First-principles data

Formula, Symmetry, Case, Functional, Remark, Result
reaction HI* + F* → HF* + I* on Ir(111) precovered with 13.6 F per nm², -, 1.03 nm² cell, harmonic transition-state theory on r2SCAN+rVV10//rev-vdW-DF2, "the same calculation in rev-vdW-DF2 missed its lab check on clean surfaces' barriers; an adsorbed state may be short-lived; the path may rise further; only an estimate, as no saddle converged; may be too fast, as any rise to the separated fragments isn't counted", "log10 k_fwd (s⁻¹ per site, unit coverages) at 200 °C 13.0; log10 k_fwd (s⁻¹ per site, unit coverages) at 300 °C 13.1; log10 k_fwd (s⁻¹ per site, unit coverages) at 400 °C 13.1"
reaction of the F⁻ anion with Si(OH)F₂–GeH₃ (model compound for SiGe) that cleaves the Si–Ge linkage in water, -, "3 further explicit waters, etchant at 1 mol/L, associative path", LC-ωPBE-D3(BJ)/SMD//B3LYP-D4, this method missed its lab check; ωB97M-V's barriers for Ge and SiGe are far above those from measured etch rates, ΔG‡ at 25 °C (maximum rise in G from the reactants or any prior minimum) 75.2 kJ/mol; log10(k_Eyring/s⁻¹) per bond at 25 °C with 1 mol/L etchant -0.4
isolated Ir adatom on strained Ag(111) (in-plane εxx = εyy = −1.5%), -, -, r2SCAN+rVV10, not checked against measurements; functionals disagree on its spin, "surface migration energy by the hopping mechanism, easiest direction 0.029 eV"
grain-boundary diffusion of Al along the Σ11 (332)[11̄0] symmetric tilt boundary of fcc Cu, -, -, r²SCAN, this method missed its lab check, "ΔE_seg (reference: most stable solute site in bulk Cu, negative = segregation favored) -0.12 eV"
La-substituted polar orthorhombic ZrO₂ with La on 6.25% of cation sites and 1.56% of the O sites vacant to compensate it, -, "clamped to the polar phase's (001) plane at -3% biaxial strain, in its own lowest orientation, one quasi-random Zr30La2O63 cell", HSE06 on r2SCAN+rVV10 geometries, not checked against measurements, relative energy (polar Pca2_1 film = 0) -52.8 meV per formula unit
indium gallium zinc oxide, "R3m, #160", "Mg incorporated on the Ga sublattice (MgGa), ordered model, charge -1, no free-carrier scattering, 1e20 defects/cm³", r2SCAN + T-matrix and Boltzmann transport, "this method missed its lab check on dopants that give free carriers; the defect's scattering is probably a little low; the real, disordered material conducts heat much less well", lattice contribution to the thermal conductivity in the c direction at 300 K 16.8 W/(m K)
Na₂Si₂O₅ glass, -, "reaction Na-O + H2 → Na-H + H-O of one molecule with one Na-O bond, at one 2.24 Å bond picked as typical, with the attacked Na bonded to 5 O, and the leaving O to 1 Si and 3 Na at angles of 86°, 116° and 120° to the bond, in the product", r2SCAN+rVV10, a learned potential made the glass; other bonds change too; the attacked bond doesn't fully break, internuclear distance r between the attacked sodium and the leaving oxygen 2.36 Å; separation between the Na under attack and the incoming molecule's attacking H 2.09 Å; distance d(H–H) between the molecule's attacking atom and the atom being transferred 3.83 Å; O···H distance (leaving atom to transferred atom) 1.04 Å
pseudomorphic Al0.25Ga0.75N on GaN(0001), -, Ga atom (bonded to 3 N at 1.97 to 2.08 Å and 1 Ga at 2.66 Å; 1.8 Å from the defect's centre; 6.1 Å into the GaN from the interface at the Ga face (0001) of GaN) at an N vacancy (charge -1; 6.2 Å into the GaN from the interface at the N face (000-1) of GaN) in a stack, PBEsol ΔSCF on HSE06 geometries, atoms' shifts narrowly missed their lab check; one small model of the interface; the alloy is an ordered stand-in, "ΔEB(Ga 2p) relative to the same atom in the defect-free system -0.78 eV; initial-state contribution to the Ga 2p core-level shift relative to the same atom without the defect -0.28 eV; Ga 2p chemical shift due to final-state effects, relative to the same atom in the defect-free system -0.50 eV"
the aqueous cleavage of the W-O bond of WO2(OH)-OWO2OH (a cluster model of WO3) by water, -, "6 further explicit waters, in pure water, hydrolysis", PBE0-D3(BJ)/SMD//B3LYP-D4, "this method missed its lab check; includes the metal's uptake of water; the metal may hold too few waters; forms with a further bridge, which can be much lower, were left out", "ΔGRC relative to isolated reactants (T = 25 °C) -59.2 kJ/mol; ΔG‡ (W–O cleavage, 25 °C, vs. separated reactants) -13.6 kJ/mol; relative Gibbs energy of the post-reaction complex (25 °C, separated reactants as zero) -19.3 kJ/mol"
first transition state in the aqueous cleavage of the Si-O bond of Si(OH)3-OB(OH)3⁻ (a cluster model of borosilicate glass) by H2F3⁻, -, "3 further explicit waters, etchant at 1 mol/L, associative path; at this point: Si-F forms", ωB97M-V/SMD//B3LYP-D4, continuum solvation is poor at so high a charge, Si–O(leaving group) Wiberg bond index 0.72; IAO-derived charge of the silicon center 1.90 e; charge of the departing O atom in the intrinsic atomic orbital basis -0.92 e; Wiberg index for the partially formed Si-F bond 0.24
amorphous oxide of Ga and Zn in the atomic ratio 1:5, -, "O atom (bonded to 4 Zn; 2.98 Å from the defect) at an O vacancy (charge 0; the missing O was bonded to 4 Zn; nearest metals Zn at 1.5 Å, Zn at 1.5 Å, Zn at 1.9 Å, Zn at 2.4 Å and Zn at 3.4 Å)", HSE06 on r2SCAN geometries, such values missed their lab check; a learned potential made the glass, C_Q(¹⁷O) -1.88 MHz
"fluorinated m-ZrO₂(1̄11), F areal density 18.0 × 10¹⁴ cm⁻²", -, "reaction Zr(CH3)4* → Zr vacancy + Zr(CH3)4(g) at a top Zr atom (originally bonded to 6 F; already out on the surface, 6.4 Å from its lattice site), in a rebuilt form of the surface, 1.33 nm² cell", HSE06-D3(BJ)//r2SCAN+rVV10, "not checked against measurements; the surface has many rebuilt forms, and lower ones may exist; the surface is metastable, as it has a lower form", desorption energy of the etching product 1.98 eV